Q: What does LDA give for Cu$_{5}$Sc$_{4}$Mg (P4/mmm)?
A: The density of states N(E) averaged over approximately E$_{F}$ ± 0.4 eV is 0.770 states/eV per atom.

Task: estimate the r2SCAN+D3(BJ) result for a neutral S vacancy (site 4 of 6) in Sn2S3Te (P3m1) (48-atom cell).
Answer: density of states N(E) averaged over approximately E$_{F}$ ± 0.4 eV 0.201 states/eV per atom